First-principles data

Mn3NiLi2O8 (#166) by Boltzmann equation in r2SCAN+U (remark: without scattering by spins) → ratio of the best direction's lattice thermal conductivity to the worst's at 300 K by the Boltzmann equation in r2SCAN+U 1.41, lattice thermal conductivity in its worst direction at 300 K by the Boltzmann equation in r2SCAN+U 22.54 W/(m K), mean lattice thermal conductivity at 300 K by the Boltzmann equation in r2SCAN+U 28.65 W/(m K), mean lattice thermal conductivity in r2SCAN+U at 300 K in grains of 50 nm 10.2 W/(m K)